{"formula": "gaseous Si(OMe)3(OtBu)⁺", "case": "doublet, cation of: (tert-butoxy)trimethoxysilane", "xc": "ωB97X-D3(BJ)", "shortest Si-O distance (center to ligand) [Å]": 1.597, "longest Si-O distance (center to ligand) [Å]": 1.743, "smallest O-Si-O angle [degrees]": 100, "largest O-Si-O angle [degrees]": 117}
{"formula": "gaseous Si(OH)2(OMe)2⁺", "case": "doublet, cation of: dihydroxydimethoxysilane", "xc": "ωB97X-D3(BJ)", "shortest Si-O distance (center to ligand) [Å]": 1.592, "longest Si-O distance (center to ligand) [Å]": 1.759, "smallest O-Si-O angle [degrees]": 95, "largest O-Si-O angle [degrees]": 120}
{"formula": "gaseous SiO(OH)⁺", "case": "singlet, cation of: hydroxooxosilicon", "xc": "ωB97X-D3(BJ)", "shortest Si-O distance (center to ligand) [Å]": 1.488, "longest Si-O distance (center to ligand) [Å]": 1.533, "O-Si-O angle [degrees]": 176}